Calculated properties

CaOs2Si2 (I4/mmm, no. 139)
functional: r2SCAN
volume: 16.9 Å³ per atom

Ti4RhCd (P4/mmm, no. 123)
functional: r2SCAN
volume: 16.8 Å³ per atom

LiLuW2O8 (P2/c, no. 13)
functional: r2SCAN
density: 7.89 g/cm³
energy above competing phases: -25 meV/atom
cohesive energy: 6.45 eV/atom

KFe4Bi12 (Im-3, no. 204), double counting: fixed, kelvin: 600
functional: PBEsol+DMFT at 600 K with a fixed double counting, paramagnetic
paramagnet's gap by DMFT: 0.0 eV
mass enhancement by DMFT: 2.6
electronic heat capacity coefficient γ by DMFT, per formula unit: 260.5 mJ/(mol K²)
lasting local moment by DMFT: 1.6 μB
instantaneous local moment by DMFT: 2.21 μB

TlNiCl3 (R-3m, no. 166)
functional: r²SCAN+rVV10
bulk modulus: 35 GPa

K2Ti5O8N2 (Cm)
functional: r²SCAN+rVV10
net moment: 0.00 μB per atom

Cu2(PO4)F (Fddd, no. 70)
functional: r²SCANh
energy of formation: -1.74 eV per atom

LiNiCoF6 (Cmmm, no. 65)
functional: r²SCAN+U
volume: 10.6 Å³ per atom

Li2PtS3 (P-31m, no. 162)
functional: r²SCAN+rVV10
volume: 16.1 Å³ per atom

Rb2Pb2O3 (P42/nnm, no. 134)
functional: r²SCAN+rVV10
theoretical least direct gap: 2.01 eV

K2LiInF6 (Fm-3m)
functional: an optimally tuned hybrid with spin-orbit coupling
theoretical band gap: 10.90 eV

Be4AlPS4 (I-4)
functional: r2SCAN
shear modulus: 61.1 GPa
Young's modulus: 149 GPa

stannite-type CuZn2InSe4
functional: r²SCAN with spin-orbit coupling
split-off energy of the valence edge in r2SCAN: 0.160 eV
spin splitting at the valence edge in r2SCAN: 1 meV
Rashba coefficient of the valence edge in r2SCAN: 0.11 eV Å
spin splitting at the conduction edge in r2SCAN: 0.000 meV
Rashba coefficient of the conduction edge in r2SCAN: 0.03 eV Å

CH3PCl3 (P1, no. 1)
functional: r²SCAN+D4
theoretical band gap: 3.46 eV

Sr2CuRuO6 (R-3, no. 148)
functional: r2SCAN
net moment: 0.00 μB per atom

CuNiF5 (C2/c, no. 15)
functional: r²SCAN+U
net moment: 0.00 μB per atom

AgPS3 (C2/m, no. 12)
functional: PBE
net moment: 0.00 μB per atom

inverse spinel NiFe2O4 (Imma, no. 74), double counting: following, kelvin: 600
functional: PBEsol+DMFT at 600 K
magnetic ions' share of the states at the poorer edge of the gap by DMFT, taken as 0 if there is no gap or a wide band sets it: 39 %

CoGaV3Se8 (R3m, no. 160)
functional: r2SCAN
net moment: 0.38 μB per atom

FeClF2 (I41/amd, no. 141)
functional: r²SCAN+U
theoretical least direct gap: 2.62 eV

CuGaI4 (I-4, no. 82)
functional: r2SCAN
density: 4.69 g/cm³
energy above competing phases: -32 meV/atom
cohesive energy: 2.44 eV/atom

FeSbSe (P21/c, no. 14)
functional: r²SCAN+rVV10
net moment: 0.00 μB per atom

ZnFe4N5 (I-4, no. 82)
functional: r2SCAN
volume: 10.9 Å³ per atom

CaMg3GeN4 (Cm, no. 8)
functional: the RPA on the volume (on PBEsol's orbitals)
volume by the RPA: 12.86 Å³ per atom

Rb3BiBr6 (P21/c)
functional: PBE
density: 3.69 g/cm³
energy above competing phases: 5 meV/atom
cohesive energy: 2.72 eV/atom
observed: Rb3BiBr6 (phase not stated): density 4.19 g/cm³ (single crystal)

MnNi6AlH (P4mm)
functional: r2SCAN
remark: the magnetic order is undecided
largest atomic moment: 3.65 μB
magnetisation: 0.72 T
size of the spin polarisation at Fermi level: 19 %
lead of parallel spins over the best other order: 0.0 meV per magnetic atom

Cd3MnTe4 (I-42m, no. 121)
functional: r²SCAN+rVV10
largest atomic moment: 4.38 μB
magnetisation: 0.00 T
lead of parallel spins over the best other order: -8 meV per magnetic atom

hexagonal Na3P
functional: PBE
energy of formation: -0.36 eV per atom
observed: formation enthalpy -32 kcal/mol (Na3As type)

Na2C2 (I41/acd, no. 142)
functional: r2SCAN
energy of formation: 0.11 eV per atom
observed: formation enthalpy 17.16 kJ/mol (298 K)

Ta5Ge3B (P63/mcm), no spin
functional: PBE
bulk modulus: 202 GPa

SrNi2PtO6 (C2)
functional: r2SCAN
net moment: 0.00 μB per atom

RbAu3Se2 (P-3m1)
functional: HSE06
energy of formation: -0.52 eV per atom